First-principles data

LDA gives Al1 Hf2 Zr1 (Pmm2, No. 25) (remark: doubtful: it includes the strain energy of another functional's geometry) an E_mix (ref. HfZr and HfAl, both P-6m2) of -58.02 meV/atom.